Simulation summary

[r2SCAN] Pb₄SnS₃Te₂ (I4mm), +1% uniaxial strain along [110]: calculated band gap = 0.20 eV
[LDA] Ga₂InN₃ (P3̄m1) (remark: doubtful: the gap is so narrow that the bands may be crossed or inverted): calculated direct band gap = 0.956 eV
[PBEsol] Ag₂SeBr₆ (Fm3̄m): lowest zone-center optical phonon frequency (negative if imaginary) = -91.21 cm-1
[PBE] Cd₃MgS₃Se (P3m1): volume = 26.3 Å3/atom
[HSE06] Mo₄Se₅S₃ (Cm): calculated direct band gap = 1.956 eV
[WC] AgInBi (Imm2), +1% uniaxial strain along [010]: electronic DOS in a window of about ±0.2 eV centered on the Fermi energy = 0.427 states/eV per atom, mean magnitude of the group velocity on the Fermi surface = 9.294 10⁵ m/s
[PBE] VHfTaS6 (P3m1), +1% uniaxial strain along [1-100]: calculated band gap = 0.00 eV
[PBE] ZrPtSi (Pnma), +3.6% shear strain between [001] and [010] (remark: without LO-TO splitting): maximum zone-center phonon frequency (no LO-TO splitting) = 377 cm-1
[revPBE] HgMnF₄ (P4̄3m) (remark: doubtful: the gap is so narrow that the bands may be inverted): mh* (harmonic average over directions) = 0.850 m_0
[LDA] Ge₂SiN₄ (I4̄2d), -2.25% biaxial strain in the (100) plane, other dimensions held: strain energy = 16.81 meV/atom, avg. in-plane stress (+ = tension) = -11.88 GPa
[PBE] SnAs (tin monoarsenide) (Fm3̄m), on the lattice of SnSb: electronic DOS in a window of about ±0.2 eV centered on the Fermi energy = 0.479 states/eV per atom, mean magnitude of the group velocity on the Fermi surface = 11.17 10⁵ m/s
[PBEsol] Ca₄Te₃Se (Pm3̄m): Voigt-Reuss-Hill Poisson ratio ν_VRH = 0.239, isotropic aggregate VP = 4.264 km/s, speed of sound (shear waves, polycrystal) = 2.498 km/s, θD from the mean sound velocity = 265.8 K
[AM05] CoAgSi₂ (Pmn2₁): electronic DOS in a window of about ±0.2 eV centered on the Fermi energy = 0.399 states/eV per atom
[rev-vdW-DF2] Cd2Sb2O5 (P-3m1): ΔHf = -1.08 eV per atom
[PBE] monoclinic WO3 (P21/c), +1% uniaxial strain along [100]: longest O–neighbour distance in the first coordination sphere = 1.922 angstrom, average Poisson strain = -0.314 %
[LDA] Sr₃SO₆, atomically thin sheet: CBM effective mass = 0.61 m_0
[r2SCAN] CuHgO₂ (P3m1) (remark: doubtful: it includes the strain energy of another functional's geometry): ΔHf = -0.30 eV per atom
[PBE] ZrSiC2 (P3m1), P3m1 order with 12% unlike pairs: energy relative to the P63mc ordering = -94.04 meV/atom
[PET-OMat-S (machine-learned potential)] Ni₃Hg₂Ga (P4/mmm), +0.75% uniaxial strain along [110]: strain energy = 0.255 meV/atom, axial stress under uniaxial loading (tensile positive) = 0.756 GPa
[LAK] NaIO2H2 (Cmcm) (remark: doubtful: it includes the strain energy of another functional's geometry): ΔHf = -0.26 eV per atom
[LDA] Ni₂GaAs (Pmn2₁): ΔHf = -0.40 eV per atom
[PBE] Ag₅LiF₆ (P3̄m1), -3% biaxial strain in the (0001) plane: cell parameter a = 3.048 angstrom, lattice constant c = 19.89 angstrom, mass density = 6.851 g cm⁻³, average distance from each atom to its closest neighbor = 2.385 angstrom, minimum distance from Ag to its nearest neighbors = 2.486 angstrom, longest Ag–neighbour distance in the first coordination sphere = 2.517 angstrom
[SevenNet-0 (machine-learned potential)] wurtzite zinc telluride (P6₃mc): lowest zone-center optical phonon frequency (negative if imaginary) = 43.45 cm-1
[PBEsol] AlBNAs (R3m), -1.5% biaxial strain in the (0001) plane: cell parameter a = 3.202 angstrom, lattice constant c = 16.33 angstrom, mass density = 4.353 g cm⁻³, average distance from each atom to its closest neighbor = 1.780 angstrom, minimum distance from N to its nearest neighbors = 1.580 angstrom, longest N–neighbour distance in the first coordination sphere = 1.580 angstrom
[PBEsol] Al₃PAsSb (P3m1): ΔHf = -0.31 eV per atom
[PBEsol] MgGeN₂ (magnesium germanium nitride) (Pna2₁), on the lattice of MgSiN2: ε(0) = 8.1
[PBEsol] SiZrO₄ (P2₁/c), at 3 GPa: enthalpy relative to the P4̄m2 phase = -307.1 meV/atom
[MACE-MPA-0 (machine-learned potential)] Cu₄WO₄ (I4/mmm) (remark: without LO-TO splitting): maximum zone-center phonon frequency (no LO-TO splitting) = 543 cm-1
[r2SCAN] ScCdInO₄ (R3m) (remark: doubtful: it includes the strain energy of another functional's geometry): ΔHf = -2.32 eV per atom
[PET-OMAD-S (machine-learned potential)] Nb4AsP3 (C2): compression modulus = 173 GPa
[HSE06] YAl₃B₂N₆ (P3m1), on the lattice of InAl3B2N6: calculated direct band gap = 3.772 eV
[PBEsol] ThSi (thorium monosilicide) (Pnma): electronic DOS in a window of about ±0.2 eV centered on the Fermi energy = 0.722 states/eV per atom, G_VRH = 41.94 GPa, Hill Young's modulus EH = 110.7 GPa, Voigt-Reuss-Hill Poisson ratio ν_VRH = 0.319, isotropic aggregate VP = 4.147 km/s, speed of sound (shear waves, polycrystal) = 2.138 km/s